DFT results

BaCo3O6 (C2/m) was studied in r2SCAN+U, where its Curie–Weiss temperature equals -24 K.